Computed values

crystal & space group & functional & result \\
\hline
Mn$_2$Ho & Fd$\bar{3}$m, #227 & r2SCAN meta-GGA & colour parameter L* 75; CIELAB a* 3; b* coordinate in CIELAB colour space 1; metric chroma C*$_{ab}$ 3 \\
AlNa$_2$KH$_6$ & R3, #146 & r2SCAN shifted to the HSE06 gap & refractive index in the long-wavelength limit 1.68; optical dielectric constant 2.83; RI at 589 nm 1.72; optical birefringence (λ → ∞) 0.010; birefringence (λ = 589 nm) 0.011; Abbe number 23 \\
IrK$_2$Br$_4$F$_2$ & C2/m, #12 & r2SCAN+rVV10 & d$_{NN}$(Ir–F) 1.96 Å; d$_{NN}$(Ir–Br) 2.44 Å; d$_{NN}$(K–F) 2.74 Å \\
Pt$_5$RhNb$_6$ & Immm, #71 & r2SCAN meta-GGA & R at λ = 450 nm 57 %; R at λ = 550 nm 64 %; R at λ = 633 nm 64 %; R at λ = 650 nm 64 % \\